First-principles data

compound	system	functional	remark	result
interstitial hydrogen near the SiO₂-on-Si₀.₅Ge₀.₅(001) interface, Si₀.₅Ge₀.₅ strained to Si	0.4 Å into the amorphous SiO2 from interface 1, bonded to 1 Si at charge +1, bonded to 1 Si at charge -1	DFT (r2SCAN)	one site in one model; includes a wider rearrangement of the stack; the same calculation in HSE06 missed its lab check	transition level above valence band of Si0.5Ge0.5 (+1/-1) 0.34 eV
interstitial hydrogen near the interface of a pseudomorphic Si₀.₅Ge₀.₅ layer on Si(001)	6.8 Å into the Si from interface 1, bonded to 2 Si at charge +1, bonded to 1 Si at charge -1	DFT (r2SCAN)	one site in one model; a metastable level in HSE06; the same calculation in HSE06 missed its lab check	transition level above valence band of Si0.5Ge0.5 (+1/0) 0.12 eV; transition level above valence band of Si0.5Ge0.5 (0/-1) 0.01 eV